compound	symmetry	functional	remark	ΔE_f [eV per atom]
MgIn2SnO6	P-6m2	DFT-r2SCAN	doubtful: it includes the strain energy of another functional's geometry	-1.91